Compound & Symmetry & Functional & Remark & Magnetic moment [μB per atom] & observed \\
\hline
Pb1 Pr1 Rh1 Tl4 & P4/mmm & r²SCAN+rVV10 & 4f moments left out & 0.00 & - \\
B1 Co4 Y1 & P6/mmm & DFT (PBE) & - & 0.61 & saturation moment per atom 0.442 μB (CeCo4B type, 4.2 K) \\
KNbTe2 & P63/mmc & DFT (PBEsol) & - & 0.00 & - \\
CaAsS3 & P21/c & DFT (r2SCAN) & - & 0.00 & - \\